First-principles data

| crystal | space group | theory | remark | enthalpy of mixing ΔH_mix from the R-3m end members In2Te3 and Sb2Te3 [meV/atom] |
|---|---|---|---|---|
| InSb3Te6 | Pm | r²SCAN+D4 | doubtful: it includes the strain energy of another functional's geometry | -3.030 |